Calculated properties

* GeSi₂ (space group I4₁/amd), +2% uniaxial strain along [100]: GFN1-xTB (tight binding) energy relative to the unstrained cell 3.017 meV/atom, uniaxial stress, positive in tension 2.065 GPa
* ordered HgSe₀.₅Te₀.₅ (space group P3m1), +1.5% uniaxial strain along [1-100]: Stillinger-Weber (force field) energy relative to the unstrained cell 0.973 meV/atom, uniaxial stress, positive in tension 0.682 GPa
* In₂S₃ (space group C2/m), +1% biaxial strain in the (001) plane: PET-OMat-S+D3(BJ) (machine-learned potential) energy relative to the unstrained cell 1.430 meV/atom, mean in-plane stress, positive in tension 0.982 GPa
* AlInS₆Si₂ (space group Cm), +2.4% uniaxial strain along [100], other dimensions held: rVV10 energy relative to the unstrained cell 2.247 meV/atom, uniaxial stress, positive in tension 1.305 GPa
* GeSi2C3 (space group Cm), +2% biaxial strain in the (001) plane: GFN1-xTB (tight binding) energy relative to the unstrained cell 10.88 meV/atom, mean in-plane stress, positive in tension 7.125 GPa
* Cu₂InRh (space group P4/mmm), +2.4% uniaxial strain along [001], other dimensions held: SevenNet-l3i5 (machine-learned potential) energy relative to the unstrained cell 3.790 meV/atom, uniaxial stress, positive in tension 3.340 GPa
* Si (space group C2/m), +4.5% biaxial strain in the (001) plane: spline MEAM (force field) energy relative to the unstrained cell 37.63 meV/atom, mean in-plane stress, positive in tension 6.449 GPa
* ErPtBi (space group F-43m), -1% biaxial strain in the (001) plane: CHGNet 0.3.0 (machine-learned potential) energy relative to the unstrained cell 0.993 meV/atom, mean in-plane stress, positive in tension -0.639 GPa
* HfSn2S5Se (space group Cm), -1.5% uniaxial strain along [001]: optB88-vdW energy relative to the unstrained cell 0.606 meV/atom, uniaxial stress, positive in tension -0.570 GPa
* CdSeTeZn (space group Pmm2), +1% biaxial strain in the (001) plane: PBEsol energy relative to the unstrained cell 0.797 meV/atom, mean in-plane stress, positive in tension 0.525 GPa
* Mg4ZnO5 (space group I4/m), +1.5% biaxial strain in the (100) plane: PET-MAD-S 1.6 (machine-learned potential) energy relative to the unstrained cell 4.193 meV/atom, mean in-plane stress, positive in tension 4.648 GPa
* Pt₂S₃Se₅Ti₂ (space group Pm), +1.5% uniaxial strain along [001]: HSE06+D3(BJ) energy relative to the unstrained cell 0.476 meV/atom, uniaxial stress, positive in tension 0.595 GPa
* CdSSeZn (space group R3m), -4.5% uniaxial strain along [0001], other dimensions held: Stillinger-Weber (force field) energy relative to the unstrained cell 19.32 meV/atom, uniaxial stress, positive in tension -5.920 GPa
* 15R-CSi (space group R3m), +0.8% uniaxial strain along [11-20]: r2SCAN energy relative to the unstrained cell 1.011 meV/atom, uniaxial stress, positive in tension 3.902 GPa
* In₂N₄ScY (space group R3̄m), -0.8% uniaxial strain along [0001]: MACE-MPA-0 (machine-learned potential) energy relative to the unstrained cell 0.479 meV/atom, uniaxial stress, positive in tension -1.464 GPa
* GaBNP (space group Pmc21), -3.6% uniaxial strain along [100], other dimensions held: PET-MAD-S 1.6+D3(BJ) (machine-learned potential) energy relative to the unstrained cell 15.92 meV/atom, uniaxial stress, positive in tension -12.53 GPa